Calculated properties

compound & space group & system & theory & remark & result \\
\hline
homogeneous gas reaction in which Ni(CO)$_3$ oxidatively adds PH$_3$ to afford NiH(PH$_2$)(CO)$_3$ & - & - & CCSD(T)//ωB97X-D3(BJ) & the same calculation in ωB97M-V missed its lab check on transition metals' reaction enthalpies; a large T1 diagnostic; a species has a lower, rearranged form & ΔH$_r$(T = 298 K) 30.5 kJ/mol \\
indium-doped zinc blende Zn$_{0.67}$Mg$_{0.33}$O, 8.33% of cation sites, with vacancy compensation on 4.17% of cation sites & - & zero pressure, one Zn$_{26}$Mg$_{16}$In$_4$O$_{48}$ SQS & r²SCAN+rVV10 & - & effective coordination number around Zn 4.0; mean interatomic distance from Zn to its bonded neighbors 1.970 Å; effective coordination number around Mg 4.0; mean interatomic distance from Mg to its bonded neighbors 1.961 Å; effective coordination number around In 4.0; mean interatomic distance from In to its bonded neighbors 2.056 Å \\
orthorhombic (Pca2_1) Hf$_{0.5}$Zr$_{0.5}$O$_2$(001) ferroelectric capacitor with Mo(110) electrodes at zero bias & - & 8 cation planes thick, ordered alloy, bcc Mo strained to fit the film, abrupt single-domain model, polarization counted from cubic fluorite, with Ru in place of the metal of the electrode's first plane at its top interface, polarized away from the top interface, planes counted from the interface that the polarization points away from & r²SCAN+rVV10 & not checked against measurements & DOS at the Fermi level in cation layer 7 0.0077 per eV per cation; DOS at the Fermi level in cation layer 8 0.15 per eV per cation \\
β-Si$_3$N$_4$(0001) (NH$_2$: 6.0/nm², NH: 6.0/nm²) & - & reaction Al-N-H* + SiH2I2 → Al-N-SiH2I* + HI (next cycle's ligand exchange; following N-H* + AlMe3 → N-AlMe2* + CH4 and then N-AlMe2* + NH3 → N-AlMe(NH2)* + CH4 and then N-AlMe(NH2)* + NH3 → N-Al(NH2)2* + CH4; the grafted Al is bonded to one N and two NH2 of the surface), simulation cell of area 1.50 nm² & rev-vdW-DF2//r²SCAN+rVV10 & r2SCAN+rVV10 missed its lab check on barriers; a barrierless path may exist; a higher saddle may lie on the way; the saddle covers only a later part of the step; the saddle covers only part of the step & ΔE‡_rev (adsorbed products → TS) 0.49 eV \\
wurtzite AlN & #186 & hydrogen-titanium pair (H$_{i}$–Ti$_{Al}$), charge state -2, S = 1, approximately Cs symmetry & PBEsol on HSE06 geometries & - & total spin population on the Al atoms 0.28 electrons; total spin population on the H atoms 0.10 electrons; total spin population on the N atoms 0.30 electrons; total spin population on the Ti atoms 1.33 electrons \\
OH⁻ attack on a Sc(OH)F(H$_2$O)-NHSc(OH)$_2$(H$_2$O) cluster representing ScN with Sc–N bond rupture in aqueous medium & - & hydrolysis reaction, 3 additional explicit waters, etchant concentration 1 mol/L & LC-ωPBE-D3(BJ)/SMD//B3LYP-D4 & this method missed its lab check; the change with temperature is unreliable; the metal has fewer neighbors than in many solids, so may react far more easily than its film; the metal may hold too few waters; ωB97M-V's barriers on metals are below measured ones; forms with a further bridge, which can be much lower, were left out & lg(k/s⁻¹) per bond from Eyring theory at 80 °C and c(etchant) = 1 mol/L 6.1 \\
bixbyite In$_2$O$_3$ & - & nitrogen-nitrogen pair (NO–NO), charge +2, spin 1, about C2 symmetry, nucleus: N with 1 N at 1.29 Å and 3 In at 2.25 to 2.47 Å, part of the defect and with the most spin, mean of 2 alike & HSE & - & a$_{iso}$(¹⁴N) 11.9 MHz; dipolar hyperfine coupling T of ¹⁴N (A∥ = A$_{iso}$ + 2T) -11.2 MHz; e²Qq/h (¹⁴N) 0.79 MHz; asymmetry parameter of the electric-field-gradient (EFG) tensor 0.01; spin density integrated over the atom's Voronoi cell 0.836 electrons; N$_s$↑ − N$_s$↓ in the atom's PAW sphere 0.018 electrons \\
rutile O$_2$Ti & #136 & substitutional gold on the titanium site (AuTi), net magnetization 0 μB (q = +1), 1 μB (q = 0) & DD-r²SCAN & one charge is never the lowest (negative U); depends on the cell's size; a lower state was found & (0/+) CTL above the VBM 1.77 eV; (0/+) CTL below the CBM 1.71 eV \\
a Ge dangling bond (backed by three Ge) with added H near the interface of GeO2 on Ge(001) & - & 0.8 Å into the Ge from interface 1 & r²SCAN & one site in one model; a lower structure may be missing; not checked against measurements & passivation energy relative to H$_2$ molecules (negative if exothermic) with the Fermi level at Ge midgap -0.44 eV \\
one Sr atom on a free-standing trigonal-prismatic (1H) MoSe$_2$ monolayer with two adjacent Se top-bottom pairs missing & - & - & rev-vdW-DF2 on r²SCAN+rVV10 geometries & not checked against measurements; leaving the opening costs more & penetration barrier through the sheet from the landing site 0.88 eV \\
amorphous GeS2 & - & one triplet O2 molecule & PBE0-D3(BJ) on r²SCAN+rVV10 geometries & not checked against measurements; a learned potential made the glass; the search can miss sites where the gas takes an electron or reacts; in some cells one of the path's saddles is unconfirmed, so the barrier may be too low, or the top is approximate, as no saddle converged & 5-cell median of the bottleneck energy on the easiest permeation path through the glass, relative to the permeant in vacuum 0.31 eV; median diffusion barrier over 5 cells (highest point on the lowest-barrier path through the glass, relative to the lowest-energy site) 0.53 eV \\
cubic SeZn & - & substitutional tin on the zinc site (SnZn), net magnetization 0 μB (q = +2), 1 μB (q = +1) & HSE & such values missed their lab check & lattice relaxation energy in charge state +2, starting from the relaxed structure of charge state +1 0.51 eV; Huang–Rhys factor in charge state +2, starting from the geometry of charge state +1 23; effective phonon energy ħΩ in charge state +2, along the +2/+1 configuration coordinate 22 meV; lattice relaxation energy in charge state +1, starting from the relaxed structure of charge state +2 0.53 eV; Huang–Rhys factor in charge state +1, starting from the geometry of charge state +2 25; effective phonon energy ħΩ in charge state +1, along the +2/+1 configuration coordinate 20 meV \\